DFT results

DFT-PBEsol run on half-Heusler lithium magnesium nitride, neutral vacancy on the N sublattice (V(N)), simulation box of 48 atoms (remark: doubtful: the moment doesn't fit the electron count, so bands are partly filled on this k-mesh) finished: net spin moment of the cell = 0.778 μB, largest spin moment on one atom = 0.010 μB
MACE-MPA-0 (machine-learned potential) run on IrCoRhAl4 (Amm2) finished: transverse speed of sound in a polycrystal = 3.376 km/s, elastic Debye temperature = 459.9 K
DFT (LDA) run on Rb2TlBr3 (Immm), (001)-oriented surface, 21.5 Å thick film (remark: doubtful: it includes the strain energy of another functional's geometry) finished: surface energy = 0.24 J/m²
DFT-r2SCAN run on TaW3, (010) thin film, parent-cubic {110} orientation, with a thickness of about 9 Å finished: density of states within about 0.2 eV of the Fermi level = 0.636 states/eV per atom